Computed values

We ran r2SCAN on a Ga atom (bonded to 4 O; 2.99 Å from the defect) at an O vacancy holding two H (charge +2; as one H on metal and a hydroxyl; the missing O was bonded to 2 In and 1 Ga; nearest metals Ga at 1.9 Å, In at 2.7 Å, Ga at 3.0 Å, Ga at 3.2 Å and In at 3.4 Å) in a-In-Ga-O (cation ratio In:Ga = 1:2) (remark: such values missed their lab check; a learned potential made the glass) and found that its ⁷¹Ga NMR quadrupolar coupling parameter C_Q is 23.6 MHz and its EFG asymmetry parameter η is 0.40.
We ran PBEsol ΔSCF on r2SCAN+rVV10 geometries on a C atom (in C9H17HfN2; bonded to H, 2 C and Hf; one of 5 alike) of reacted HfCp(NMe2)3 (split into C9H17HfN2 (on Al and N) and C2H6N (on Al)) on pristine AlN(10-10) (coverage 0.59 per nm²) (remark: its lab check passed, but had no case like this; other products may be lower) and found that its C 1s core-level binding energy (CLBE, from the surface's pre-adsorption vacuum level, aligned to one measured peak) is 290.11 eV.
We ran r2SCAN+rVV10 on N adatom on F-terminated Si(111) (one F per top-layer Si atom) (coverage 0.87 per nm²) (remark: an idealized termination) and found that its vacuum level shift ΔE<sub>vac</sub> due to adsorption is -0.14 eV and its magnitude of the net Hirshfeld spin moment on the adsorbate is 0.04 μB.
We ran r2SCAN on near-interface N vacancy in Al<sub>2</sub>O<sub>3</sub>/Al<sub>0.25</sub>Ga<sub>0.75</sub>N(0001) (6.1 Å into the Al0.25Ga0.75N from interface 2, the N face, (000-1), of Al0.25Ga0.75N against Al2O3, at a site bonded to 1 Al + 3 Ga, Fermi level at the VBM of Al0.25Ga0.75N, against N2 molecules) (remark: one site in one model; not checked against measurements) and found that its E^f (q = +3) is 1.90 eV, its E^f (q = +2) is 2.06 eV, its E^f (q = +1) is 2.11 eV, its E^f (q = 0) is 4.72 eV and its E^f (q = -1) is 7.62 eV.
When the O interstitial near the interfaces of a Hf<sub>0.5</sub>Zr<sub>0.5</sub>O<sub>2</sub>/SiO<sub>2</sub>/Si(001) gate stack (2.6 Å into the amorphous SiO2 from interface 4, the lower (001) face of Si against SiO2, bonded to 1 O + 1 Si at charge 0) is calculated with r2SCAN (remark: one site in one model; shallow levels aren't counted), the stable charge state throughout the Si band gap is 0.00 e.
We ran r2SCAN on Ge3N4 (space group P63/m) (β-Si3N4-type structure, in tension along [10-10], other stresses relaxed) and found that its lateral strain normal to both the tensile axis and [0001] at 15% elongation is -6.7 %, its lateral strain normal to both the tensile axis and [0001] at 17.5% elongation is -7.7 %, its lateral strain normal to both the tensile axis and [0001] at 20% elongation is -8.7 % and its lateral strain normal to both the tensile axis and [0001] at 22.5% elongation is -9.4 %.
We ran r2SCAN on an O atom (neighbours Ga at 1.85 Å (which has 4 O), Zn at 1.92 Å (5 O), In at 2.04 Å (5 O); 3.28 Å from the defect) at an O vacancy (charge 0; the missing O was bonded to 1 In, 1 Ga and 2 Zn; nearest metals Ga at 1.6 Å, In at 1.6 Å, Zn at 2.7 Å, Zn at 2.9 Å and Ga at 3.1 Å) in amorphous indium gallium zinc oxide with an atomic ratio of In:Ga:Zn = 1:1:2 (remark: such values missed their lab check; a learned potential made the glass) and found that its ¹⁷O QCC (C_Q) is 5.47 MHz and its EFG asymmetry parameter η is 0.20.
When the oxidative attack of HO<sub>2</sub>⁻ on the Si–Si bond of the SiH<sub>2</sub>(SiH<sub>3</sub>)–SiH<sub>3</sub> cluster model of Si in water (4 further explicit waters, etchant at 1 mol/L, multistep oxidation) is calculated with LC-ωPBE-D3(BJ)/SMD//B3LYP-D4 (remark: this method missed its lab check), the Gibbs free energy of the reactant complex relative to the separated reactants at 25 °C is 17.6 kJ mol⁻¹, the G<sub>rel</sub> of the 1st TS (forming Si–O bond, 25 °C, zero at separated reactants) is 37.9 kJ mol⁻¹, the Gibbs energy change on forming the intermediate (bond not yet broken) from the isolated reactants at 25 °C is 23.1 kJ mol⁻¹, the relative Gibbs energy of TS2 at 25 °C (forming Si-O, breaking Si-Si and O-O, transferring H, separated reactants = 0) is 73.7 kJ mol⁻¹ and the ΔG of the product complex vs. separated reactants (25 °C) is -482.7 kJ mol⁻¹.